Computed values

r2SCAN run on In5GaAl4P4As6 (space group Pm) (remark: doubtful: it includes the strain energy of another functional's geometry) finished: energy of mixing from Ga3Al2P2As3 and In3Al2P2As3 in the Cm structure = 0.547 meV/atom